ωB97M-V//PBE0-D3(BJ) gives the gas-phase reaction Co(MeCp)(C4H6) → Co(MeCp) + butadiene (C4H6: butadiene) (remark: not checked against measurements; unsure, as CCSD(T) disagrees) a BDE at 298 K of 227.6 kJ/mol, a ΔG (298 K, 1 bar) of 165 kJ/mol, a ΔG (500 K, 1 bar) of 121 kJ/mol and a ΔG (700 K, 1 bar) of 78 kJ/mol.
r2SCAN meta-GGA gives (100) cleavage with As replacing Si atoms at the fracture plane in Si (No. 227) (Γ_As = 1.69 nm⁻² (1 per 4 primitive 2D cells), cell charge q = 0, cut between atomic planes spaced by 1.36 Å, post-cleavage state with As on the geometry-optimized surface) (remark: may be a surface state) an E_vac − E_HOMO for the surface with As of 5.20 eV.
r2SCAN ΔSCF on r2SCAN+rVV10 geometries gives an O atom (bonded to S; one of 2 alike) of gaseous sulfur dioxide (SO2) (free molecule) an O 1s ionization potential (IP, relative to vacuum, aligned to one experimental line) of 539.87 eV, a ΔEB(O 1s) relative to O bound to 2 H in H₂O(g) of -0.03 eV, an initial-state component of the O 1s binding energy shift with respect to O coordinated by 2 H atoms in gaseous H₂O of 1.59 eV and a core-hole screening part of the O 1s CLS relative to O coordinated to 2 H in an isolated H₂O molecule of -1.62 eV.
r2SCAN+rVV10 gives originally adsorbate-free amorphous Al₂O₃ following oxygen-to-fluorine exchange (9.9 O removed per nm², 2 F added per O removed) (A = 1.11 nm² per surface cell) (remark: a rebuilt layer, which a real surface needn't reach; one patch of a glass that a learned potential made; the slab may be too thin) a mean atoms-in-molecules (AIM) charge by Bader partitioning for added F with Al coordination number 2 of -0.89 e and a mean F-Al bond length for added F bonded to 2 Al of 1.819 angstrom.
r2SCAN + Boltzmann transport with a constant relaxation time gives As₆Ir₇Mg₄ (No. 229) (r²SCAN geometry) (remark: this method missed its lab check on Hall coefficients for a constant mean free path) a 295 K ordinary Hall coeff. (low field, − for electrons, + for holes) of 4.01 ×10⁻¹⁰ m³/C.
r2SCAN meta-GGA gives an O atom (bonded to 2 In, 1 Ga and 1 Zn; 3.38 Å from the defect) at interstitial H (charge -1; as a hydroxyl; nearest metals Zn at 2.4 Å, Zn at 2.5 Å, Zn at 2.6 Å, In at 3.3 Å and Ga at 3.4 Å) in low-density non-crystalline InGaZnO₄ (mass density 5.53 g/cm³) (remark: not checked against measurements; a learned potential made the glass; it may ionize in a larger cell; metals trap two of the electrons, and in HSE06 such forms are almost never as stable as charge +1; includes a lasting rearrangement of the glass; without the cell's charged background, about 0.2 eV higher per unit of positive charge; with the core hole its sign may differ) an initial-state chemical shift of the O 1s binding energy from its mean in the defect-free film of -0.12 eV and a ΔEB(O 1s, initial state) with respect to the same site in the defect-free cell of -0.58 eV.
r2SCAN meta-GGA gives CSi (No. 216) (tensile axis ∥ [111], all other σij = 0) a d_min(Si–C) at peak stress (neighbor pairs of the unstrained lattice) of 1.89 angstrom and a longest Si-C distance at maximum stress among pairs that are neighbours in the undeformed lattice of 2.22 angstrom.
transition-state theory on ωB97M-V//r2SCAN+rVV10 gives the reaction [C5H7O2]* + HfCpCl3 → Cl* + [C5H7O2]Hf(C5H5)Cl2 (HfCpCl3 = trichloro(cyclopentadienyl)hafnium) at a full inhibitor layer of acetylacetone (enol) (bound by Hacac + NH2* → C5H7O2* + NH3; 3.4 per nm²) on a-Si₃N₄ surface bearing 4.3 NH₂ groups and 4.3 NH groups per nm² (1.16 nm² supercell, gas pressure 10 Pa) (remark: not checked against measurements; from a constrained structure, not a true saddle; its edge-sharing tetrahedra may be unusually reactive; one patch of a glass that a learned potential made; the final products' energy is unknown; the slab has a lower form; with estimated vibrations) a lg(r_net / s⁻¹) per site, competing pathways excluded, T = 150 °C of -40.9, a lg(r_net / s⁻¹) per site, competing pathways excluded, T = 250 °C of -33.8 and a lg(r_net / s⁻¹) per site, competing pathways excluded, T = 350 °C of -29.0.
r2SCAN+rVV10//rev-vdW-DF2 gives the reaction Co(CO)* → Co* + CO* on Co(0001) (remark: the same calculation in rev-vdW-DF2 missed its lab check) a barrier height from the adsorbed reactant to the transition state of 0.04 eV.
transition-state theory on r2SCAN+rVV10 gives the ligand transfer F* + Zn(CH3)2 → CH3* + ZnF(CH3), which hands CH3 to a top Si atom (originally bonded to 3 O and 1 F) on α-cristobalite SiO₂(101) with 4.9 F atoms per nm² (A = 1.63 nm² per surface cell) (remark: this method missed its lab check on barriers) a log10 r (r in s⁻¹ per free site) from the gas phase at 1 Torr, 150 °C of -10.3, a log10 r (r in s⁻¹ per free site) from the gas phase at 1 Torr, 250 °C of -8.1, a log10 r (r in s⁻¹ per free site) from the gas phase at 1 Torr, 350 °C of -6.6, a log10 of the rate coefficient in s⁻¹ for crossing the activation barrier from the adsorbed state, 150 °C of -3.3, a log10 of the rate coefficient in s⁻¹ for crossing the activation barrier from the adsorbed state, 250 °C of -0.5 and a log10 of the rate coefficient in s⁻¹ for crossing the activation barrier from the adsorbed state, 350 °C of 1.5.
B2GP-PLYP-D3(BJ)//ωB97X-D3(BJ) predicts that gaseous GeCl4 (name: germanium tetrachloride) (remark: not checked against measurements) has an adiabatic ionization energy (AIE) of 11.33 eV, a vertical electron affinity of 0.63 eV, an electron affinity E(optimized neutral) − E(optimized anion) of 1.86 eV and an anion VDE of 3.49 eV.
LAK on r2SCAN geometries gives an O atom (bonded to 2 In, 1 Ga and 1 Zn; 3.24 Å from the defect) at an O vacancy holding two H (charge 0; as two H on metals; the missing O was bonded to 2 In and 1 Ga; nearest metals Ga at 1.8 Å, In at 2.1 Å, Zn at 3.0 Å, In at 3.2 Å and Zn at 3.4 Å) in amorphous multicomponent oxide with In, Ga and Zn cations in a mole ratio of 5:1:6 (remark: such values missed their lab check; a learned potential made the glass; includes a lasting rearrangement of the glass) a ¹⁷O C_Q of 3.39 MHz.
r2SCAN meta-GGA gives an N dangling bond (backed by two Ga and one Al) with added H near the interface of Al2O3 on Al0.25Ga0.75N(0001) (1.3 Å into the Al0.25Ga0.75N from interface 2, the N face, (000-1), of Al0.25Ga0.75N against Al2O3) (remark: one site in one model; shallow levels aren't counted; a lower structure may be missing) a charge state stable throughout the band gap of Al₀.₂₅Ga₀.₇₅N of 0.00 e.
B2GP-PLYP-D3(BJ)//ωB97X-D3(BJ) predicts that the gas-phase dissociation SiCl3(dmae) → SiCl2(dmae) + Cl (dmae: 2-dimethylaminoethoxo) (remark: not checked against measurements) has a 0 K bond dissociation energy of 4.47 eV.
r2SCAN meta-GGA predicts that an O atom (bonded to 1 In and 3 Zn; 3.94 Å from the defect) at interstitial H (charge -1; as a hydroxyl; nearest metals Zn at 2.5 Å, Zn at 2.5 Å, Zn at 2.6 Å, Zn at 2.6 Å and In at 2.7 Å) in indium zinc oxide (amorphous, 1 In per 2 Zn) (remark: such values missed their lab check; a learned potential made the glass; it may ionize in a larger cell; metals trap two of the electrons, and in HSE06 such forms are almost never as stable as charge +1; the sign means little, as η is near 1) has a ¹⁷O C_Q of -2.27 MHz and a η (EFG) of 0.96.
DFT-LDA predicts that perovskite-phase NaNbO₃ (R3c phase, no external stress, a ≤ b ≤ c in pseudocubic notation) (remark: the same calculation in r2SCAN+rVV10 missed its lab check; functionals give different space groups; the cell is polar, so this may be a frozen ferroelectric's response) has a frequency of the soft mode polarized along a of 95 cm⁻¹, a soft-mode wavenumber along b of 95 cm⁻¹, a soft phonon frequency for polarization along c of 95 cm⁻¹, a proportion of the ionic dielectric response along a arising from the soft phonon of 0.30, a fractional soft-mode contribution to ε_ion along b of 0.23 and a relative weight of the soft mode in the phonon part of the permittivity (E ∥ c) of 0.23.
r2SCAN+rVV10 gives pseudomorphic Os on Al(111) an equibiaxial mismatch strain εxx = εyy relative to the film's own hcp (0001) (tensile > 0) of 3.3 %.
PBE0-D3(BJ)//ωB97X-D3(BJ) predicts that O atom loss from gaseous NbO(NH₂)₂ to form Nb(NH₂)₂ (remark: not checked against measurements) has a 0 K bond dissociation energy of 7.59 eV.
rev-vdW-DF2 gives Hf substitutional at the S site of freestanding single-layer 2H-MoS₂ (remark: a lower bound, as the guest's own compounds aren't counted; not checked against measurements) an E^f[D^0] at the Mo-rich limit, with hcp Hf as the Hf reservoir of 1.37 eV and an E^f[D^0] at the S-rich limit, with hcp Hf as the Hf reservoir of 2.71 eV.
ωB97M-V//r2SCAN+rVV10 predicts that the reaction EtOH → OEt* + H* (by O-H scission; EtOH = ethanol) on amorphous MoO₃ with 4.1 OH/nm² (model of the native oxide on Mo) (slab cell with a surface area of 1.46 nm²) (remark: r2SCAN+rVV10 missed its lab check on barriers; a lower path may exist; one patch of a glass that a learned potential made) has an activation barrier relative to the adsorbed state of 1.17 eV and a transition-state energy relative to the separated reactants of 0.15 eV.
PBE0-D3(BJ)//ωB97X-D3(BJ) gives the gas-phase dissociative electron attachment e⁻ + Hf(NCO)2 → Hf(NCO) + NCO⁻ (remark: not checked against measurements) a thermochemical onset at 0 K of 1.96 eV.
HSE06 hybrid DFT gives Fᵢ migration in rutile O₂Sn (No. 136) (path: the lowest for long-range travel along one line, charge +1) (remark: not checked against measurements) a migration barrier Em of 1.92 eV.
scalar-relativistic ωB97M-V gives an isolated pair of neutral Ar atoms (lowest electronic state found, relative to the separate atoms) (remark: the same calculation in r2SCAN missed its lab check on noble gases' repulsion below 80 eV) a pair potential V(r) at r = 0.15 Å of 11302.6 eV, a pair potential V(r) at r = 0.2 Å of 6498.3 eV, a pair potential V(r) at r = 0.25 Å of 4149.4 eV, a pair potential V(r) at r = 0.3 Å of 2862.1 eV, a pair potential V(r) at r = 0.35 Å of 1977.8 eV and a pair potential V(r) at r = 0.4 Å of 1406.4 eV.
harmonic transition-state theory on r2SCAN+rVV10//rev-vdW-DF2 gives the elementary step MoO₂Br* → MoO₂* + Br* on β-Mo₂N(001) (Mo/N termination) (remark: the same calculation in rev-vdW-DF2 missed its lab check on barriers; the barrier may be too low, as DFT didn't follow the whole path) a log10 of the forward rate coefficient in s⁻¹ at 200 °C of 5.9, a log10 of the forward rate coefficient in s⁻¹ at 300 °C of 7.1, a log10 of the forward rate coefficient in s⁻¹ at 400 °C of 7.9 and a log10 of the reverse rate coefficient in s⁻¹ per surface site at 300 °C, for unit coverages of the reacting species of 1.4.